First-principles data

GaAlP2 (P-4m2), +2% equibiaxial strain in (001), other strain components zero
functional: SevenNet-0 (machine-learned potential)
strain-induced change in total energy: 8.643 meV atom⁻¹
mean in-plane stress σ∥ (positive = tensile): 3.218 GPa

rock-salt CsF (Fm-3m), -3% biaxial strain in the (001) plane
functional: r2SCAN
remark: doubtful
strain-induced change in total energy: 11.47 meV atom⁻¹